Simulation summary

crystal	space group	system	theory	work function [eV]
Y2FeCo3 (10-10)	P63/mmc	4.4 Å film	LDA+SOC	3.12